## Mg2LaBiO6 (space group R3)
MS0 results
cell volume per atom: 12.6 Å3/atom

## SrPdBi$_{2}$O$_{6}$ (space group R3)
rSCAN results
cell volume per atom: 14.9 Å3/atom

## VGe2 (space group P6222), +2.4% biaxial strain in the (11-20) plane
GAM results
cell volume per atom: 14.6 Å3/atom

## C$_{6}$Br$_{4}$F$_{8}$N$_{2}$O$_{6}$ (space group P$\bar{1}$)
r2SCAN+D3(BJ) results
cell volume per atom: 16.5 Å3/atom

## Mn$_{4}$Fe$_{8}$NiPt (space group C2)
DFT-PBEsol results
remark: doubtful
cell volume per atom: 10.8 Å3/atom

## BaHfSe$_{3}$ (space group P6$_{3}$/mmc)
optPBE-vdW results
cell volume per atom: 28.9 Å3/atom

## C$_{2}$HCl$_{5}$ (space group Pnma), uniaxial [001] strain of +0.8%
r2SCAN+D4 results
cell volume per atom: 21.4 Å3/atom

## Li$_{2}$PbSn (space group F$\bar{4}$3m)
DFT-HSE06 results
cell volume per atom: 24.2 Å3/atom